crystal	space group	case	functional	result
Ba2Mn2Sb2O	P63/mmc	-	r²SCAN+rVV10 and PBEsol+U	highest polar longitudinal frequency 597 cm-1
ZnSn2F6	P21/c	electrons	HSE06+SOC	highest power factor over relaxation time (300 K) 10 ×10¹⁰ W/(m K² s); highest power factor over relaxation time (600 K) 25 ×10¹⁰ W/(m K² s); highest power factor over relaxation time (900 K) 36 ×10¹⁰ W/(m K² s)